Calculated properties

With DFT (PBEsol), we obtain for 27R-SiC (R3m) (-1.6% uniaxial strain along [1-100]) an average Poisson strain of 0.252 %.
Calculations on BaSi2 (P6/mmm) (+0.5% uniaxial strain along [1-100]) with DFT (PBEsol) yield an average Poisson strain of -0.204 %.
Calculations on GaB12C2 (R-3m) (+2.4% uniaxial deformation along [0001]) with DFT (PBEsol) yield an average Poisson strain of -0.201 %.
Calculations on NaMn2InTe4 (I-42m) (+1.5% uniaxial strain along [110]) with DFT (PBE) yield an average Poisson strain of -0.582 %.